DFT results

AlN:Be,Sn (12.5 and 12.5 cat%, respectively), layered hexagonal structure with the layers fixed flat, zero pressure, one Al36Be6Sn6N48 SQS by LDA (remark: not checked against measurements) → relative energy with respect to the wurtzite phase 250.4 meV per formula unit
AlN:In,La (8.33 and 8.33 cat%, respectively), layered hexagonal structure with the layers fixed flat, zero pressure, one Al40In4La4N48 SQS by HSE06 on r2SCAN+rVV10 geometries (remark: not checked against measurements) → relative energy with respect to the wurtzite phase 306.5 meV per formula unit
Be/Ge co-doped rocksalt AlN with 12.5% Be and 12.5% Ge on the cation sites, zero pressure, one Al36Be6Ge6N48 SQS by r²SCAN (remark: the same calculation in r2SCAN+rVV10 missed its lab check) → relative energy with respect to the wurtzite phase 469.9 meV per formula unit
zinc blende Al0.67Sc0.33N co-doped with 4.17% Mg and 4.17% Hf on the cation sites, zero pressure, one Al28Sc16Hf2Mg2N48 SQS by HSE06 on r2SCAN+rVV10 geometries (remark: not checked against measurements) → relative energy with respect to the wurtzite phase 125.0 meV per formula unit
GaN:Mg,Ge (12.5 and 12.5 cat%, respectively), layered hexagonal structure with the layers fixed flat, zero pressure, one Ga36Mg6Ge6N48 SQS by HSE06 on r2SCAN+rVV10 geometries (remark: not checked against measurements) → relative energy with respect to the wurtzite phase 419.5 meV per formula unit
Li/Hf co-doped rocksalt GaN with 4.17% Li and 8.33% Hf on the cation sites, zero pressure, one Ga42Hf4Li2N48 SQS by r2SCAN+rVV10 (remark: this method missed its lab check) → relative energy with respect to the wurtzite phase 668.0 meV per formula unit
zinc blende GaN co-doped with 37.5% Zn and 12.5% Mo on the cation sites, zero pressure, one Ga24Zn18Mo6N48 SQS by GGA-PBEsol (remark: not checked against measurements; a structure wasn't relaxed in its final electronic state; a structure has almost no gap, so the k-mesh may be too coarse; sensitive to the k-mesh or electronic state) → relative energy with respect to the wurtzite phase -42.0 meV per formula unit
ZnS with 25% cation-site Cd doping in the layered-hexagonal (h-BN-type) phase, layers held planar, zero pressure, one Zn36Cd12S48 SQS by r²SCAN (remark: not checked against measurements) → relative energy with respect to the wurtzite phase 305.3 meV per formula unit